Computed values

pyrochlore lutetium stannate was studied in DFT-HSE06, where its absorption edge at α = 10 μm⁻¹ equals 5.863 eV, its reflectivity at 589 nm equals 10.46 %, its refractive index at 589 nm equals 1.956, its Im(ñ) at 589 nm equals 0.000, its refractive index at 193 nm equals 2.469 and its Im(ñ) at 193 nm equals 0.389.

Within DFT-HSE06, WMoCuYO₈ (P1) is found to have an absorption edge at α = 10 μm⁻¹ of 2.333 eV, a reflectivity at 589 nm of 23.35 %, a refractive index at 589 nm of 2.869, an Im(ñ) at 589 nm of 0.061, a refractive index at 193 nm of 2.473 and an Im(ñ) at 193 nm of 1.346.

Within mBEEF, NbTaSr₃O₈ (R3m) is found to have an absorption edge at α = 10 μm⁻¹ of 5.776 eV, a reflectivity at 589 nm of 9.881 %, a refractive index at 589 nm of 1.917, an Im(ñ) at 589 nm of 0.000, a refractive index at 193 nm of 2.497 and an Im(ñ) at 193 nm of 0.723.

Within N12, Zn₂Mg₂CdO₅ (C2) is found to have an absorption edge at α = 10 μm⁻¹ of 3.010 eV, a reflectivity at 589 nm of 13.53 %, a refractive index at 589 nm of 2.126, an Im(ñ) at 589 nm of 0.251, a refractive index at 193 nm of 2.009 and an Im(ñ) at 193 nm of 0.530.

potassium hydrogen sulfide (Pmc2₁) was studied in DD-r2SCANH, where its absorption edge at α = 10 μm⁻¹ equals 7.207 eV, its reflectivity at 589 nm equals 3.825 %, its refractive index at 589 nm equals 1.486, its Im(ñ) at 589 nm equals 0.000, its refractive index at 193 nm equals 1.780 and its Im(ñ) at 193 nm equals 0.067.

CuBiSrS₃ (Cmcm) was studied in DFT-HSE06, where its absorption edge at α = 10 μm⁻¹ equals 2.999 eV, its reflectivity at 589 nm equals 24.93 %, its refractive index at 589 nm equals 2.994, its Im(ñ) at 589 nm equals 0.000, its refractive index at 193 nm equals 1.979 and its Im(ñ) at 193 nm equals 2.523.

HfTeSCl₂ (Cm) was studied in v2-sregTM, where its absorption edge at α = 10 μm⁻¹ equals 1.871 eV, its reflectivity at 589 nm equals 26.94 %, its refractive index at 589 nm equals 2.894, its Im(ñ) at 589 nm equals 0.826, its refractive index at 193 nm equals 2.047 and its Im(ñ) at 193 nm equals 1.141.

InLu₂F₇ (Cmmm) was studied in DFT-r2SCAN, where its absorption edge at α = 10 μm⁻¹ equals 4.861 eV, its reflectivity at 589 nm equals 6.285 %, its refractive index at 589 nm equals 1.669, its Im(ñ) at 589 nm equals 0.000, its refractive index at 193 nm equals 0.896 and its Im(ñ) at 193 nm equals 0.552.

Within MN12-SX, T-YTaO4 (I41/a) is found to have an absorption edge at α = 10 μm⁻¹ of 6.633 eV, a reflectivity at 589 nm of 11.56 %, a refractive index at 589 nm of 2.030, an Im(ñ) at 589 nm of 0.000, a refractive index at 193 nm of 2.666 and an Im(ñ) at 193 nm of 0.015.

Within DFT-HSE06, Mg2Hg3SSe4 (Cm) is found to have an absorption edge at α = 10 μm⁻¹ of 2.291 eV, a reflectivity at 589 nm of 22.72 %, a refractive index at 589 nm of 2.749, an Im(ñ) at 589 nm of 0.417, a refractive index at 193 nm of 2.466 and an Im(ñ) at 193 nm of 1.345.

In experiments on Na2TiF6 (hexagonal, P321), the refractive index is 1.412 (at 589 nm, along c). Within DFT-HSE06, Na2TiF6 (P-31m) is found to have an absorption edge at α = 10 μm⁻¹ of 7.197 eV, a reflectivity at 589 nm of 3.274 %, a refractive index at 589 nm of 1.442, an Im(ñ) at 589 nm of 0.000, a refractive index at 193 nm of 1.683 and an Im(ñ) at 193 nm of 0.000.

Within B1WC, ordered ZnS₀.₇₅Te₀.₂₅ (Cm) is found to have an absorption edge at α = 10 μm⁻¹ of 3.795 eV, a reflectivity at 589 nm of 20.36 %, a refractive index at 589 nm of 2.644, an Im(ñ) at 589 nm of 0.034, a refractive index at 193 nm of 3.206 and an Im(ñ) at 193 nm of 2.170.

V₄HgZn₃O₁₄ (C2) was studied in DFT-PBEsol, where its absorption edge at α = 10 μm⁻¹ equals 2.368 eV, its reflectivity at 589 nm equals 25.45 %, its refractive index at 589 nm equals 3.027, its Im(ñ) at 589 nm equals 0.154, its refractive index at 193 nm equals 1.742 and its Im(ñ) at 193 nm equals 1.542.

Within DFT-HSE06, BaSrGeAs2 (P21) is found to have an absorption edge at α = 10 μm⁻¹ of 1.599 eV, a reflectivity at 589 nm of 34.52 %, a refractive index at 589 nm of 3.582, an Im(ñ) at 589 nm of 0.943, a refractive index at 193 nm of 1.546 and an Im(ñ) at 193 nm of 1.988.

B20 osmium monosilicide was studied in evGW0@PBEsol, where its absorption edge at α = 10 μm⁻¹ equals 1.387 eV, its reflectivity at 589 nm equals 44.36 %, its refractive index at 589 nm equals 4.774, its Im(ñ) at 589 nm equals 0.991, its refractive index at 193 nm equals 3.452 and its Im(ñ) at 193 nm equals 2.020.

AgAuS₄ (P2/c) was studied in DFT-PBEsol (remark: doubtful: it relaxed to a cell whose proportions differ from the given one's by over 8%), where its absorption edge at α = 10 μm⁻¹ equals 0.894 eV, its reflectivity at 589 nm equals 34.03 %, its refractive index at 589 nm equals 2.627, its Im(ñ) at 589 nm equals 1.665, its refractive index at 193 nm equals 1.817 and its Im(ñ) at 193 nm equals 1.686.

Zr2Mo3WO16 (P1) was studied in DFT-r2SCAN, where its absorption edge at α = 10 μm⁻¹ equals 3.750 eV, its reflectivity at 589 nm equals 16.87 %, its refractive index at 589 nm equals 2.394, its Im(ñ) at 589 nm equals 0.000, its refractive index at 193 nm equals 2.085 and its Im(ñ) at 193 nm equals 1.279.

iron trialuminide (P4₂/mnm) was studied in DFT-PBEsol, where its absorption edge at α = 10 μm⁻¹ equals 0.889 eV, its reflectivity at 589 nm equals 49.75 %, its refractive index at 589 nm equals 4.843, its Im(ñ) at 589 nm equals 2.101, its refractive index at 193 nm equals 0.918 and its Im(ñ) at 193 nm equals 2.675.

Within HSEsol, Ag₂SrGeS₄ (I222) is found to have an absorption edge at α = 10 μm⁻¹ of 3.275 eV, a reflectivity at 589 nm of 20.05 %, a refractive index at 589 nm of 2.622, an Im(ñ) at 589 nm of 0.010, a refractive index at 193 nm of 2.511 and an Im(ñ) at 193 nm of 1.536.

Within TASK, C substituting for Ge in Ge3Si3N8 (P-6) (1 in 6) is found to have an absorption edge at α = 10 μm⁻¹ of 5.938 eV, a reflectivity at 589 nm of 11.32 %, a refractive index at 589 nm of 2.014, an Im(ñ) at 589 nm of 0.000, a refractive index at 193 nm of 2.503 and an Im(ñ) at 193 nm of 0.304.

Within DFT-r2SCAN, Bi₅Sb₃O₁₄ (P1̄) is found to have an absorption edge at α = 10 μm⁻¹ of 3.351 eV, a reflectivity at 589 nm of 20.53 %, a refractive index at 589 nm of 2.587, an Im(ñ) at 589 nm of 0.393, a refractive index at 193 nm of 2.213 and an Im(ñ) at 193 nm of 1.462.

Within DFT-r2SCAN, VAg₂LiS₃Se (Cm) is found to have an absorption edge at α = 10 μm⁻¹ of 1.931 eV, a reflectivity at 589 nm of 26.64 %, a refractive index at 589 nm of 2.782, an Im(ñ) at 589 nm of 0.930, a refractive index at 193 nm of 2.033 and an Im(ñ) at 193 nm of 0.932.

Within GW (G₀W₀@HSE06), K3NaH4S4 (P1) is found to have an absorption edge at α = 10 μm⁻¹ of 6.979 eV, a reflectivity at 589 nm of 4.276 %, a refractive index at 589 nm of 1.521, an Im(ñ) at 589 nm of 0.000, a refractive index at 193 nm of 1.770 and an Im(ñ) at 193 nm of 0.108.

In the lab, BeO (phase not stated) shows a refractive index of 1.73 (at 589 nm, mean index). Within DFT-PBEsol, β-beryllium oxide is found to have an absorption edge at α = 10 μm⁻¹ of 7.876 eV, a reflectivity at 589 nm of 7.441 %, a refractive index at 589 nm of 1.750, an Im(ñ) at 589 nm of 0.000, a refractive index at 193 nm of 1.948 and an Im(ñ) at 193 nm of 0.000.

SiGe3O8 (P-4) was studied in DFT-HSE06, where its absorption edge at α = 10 μm⁻¹ equals 7.096 eV, its reflectivity at 589 nm equals 4.133 %, its refractive index at 589 nm equals 1.510, its Im(ñ) at 589 nm equals 0.000, its refractive index at 193 nm equals 1.717 and its Im(ñ) at 193 nm equals 0.014.

Ag₂LiFrS₂ (C2/m) was studied in PBE0, where its absorption edge at α = 10 μm⁻¹ equals 4.363 eV, its reflectivity at 589 nm equals 10.41 %, its refractive index at 589 nm equals 1.953, its Im(ñ) at 589 nm equals 0.000, its refractive index at 193 nm equals 2.023 and its Im(ñ) at 193 nm equals 1.599.

Mg2CdS2Se (Cmc21) was studied in mTASK, where its absorption edge at α = 10 μm⁻¹ equals 5.191 eV, its reflectivity at 589 nm equals 10.04 %, its refractive index at 589 nm equals 1.928, its Im(ñ) at 589 nm equals 0.000, its refractive index at 193 nm equals 2.129 and its Im(ñ) at 193 nm equals 0.815.

Within M11, AgLiCs₂Br₂Cl₂ (Pmm2) is found to have an absorption edge at α = 10 μm⁻¹ of 9.722 eV, a reflectivity at 589 nm of 4.299 %, a refractive index at 589 nm of 1.523, an Im(ñ) at 589 nm of 0.000, a refractive index at 193 nm of 1.606 and an Im(ñ) at 193 nm of 0.000.

Substitutional iodine on the chlorine site (I_Cl) (site 1 of 2) in NiCs₂BrCl₅ (I4mm) (5% I doping) was studied in DFT-r2SCAN, where its absorption edge at α = 10 μm⁻¹ equals 1.267 eV, its Im(ñ) at 589 nm equals 0.562, its refractive index at 193 nm equals 1.796 and its Im(ñ) at 193 nm equals 0.003.

Within DD-r2SCANH, B₈C₄SeS₃ (C2) is found to have an absorption edge at α = 10 μm⁻¹ of 4.925 eV, a reflectivity at 589 nm of 21.75 %, a refractive index at 589 nm of 2.748, an Im(ñ) at 589 nm of 0.000, a refractive index at 193 nm of 4.072 and an Im(ñ) at 193 nm of 0.752.

SnCdAg₂S₃Se (Cm) was studied in TASK, where its absorption edge at α = 10 μm⁻¹ equals 2.540 eV, its reflectivity at 589 nm equals 19.56 %, its refractive index at 589 nm equals 2.558, its Im(ñ) at 589 nm equals 0.249, its refractive index at 193 nm equals 2.160 and its Im(ñ) at 193 nm equals 1.140.

Within DFT-PBEsol, CoAsP (P2₁/c) is found to have an absorption edge at α = 10 μm⁻¹ of 0.997 eV, a reflectivity at 589 nm of 52.84 %, a refractive index at 193 nm of 1.384 and an Im(ñ) at 193 nm of 2.633.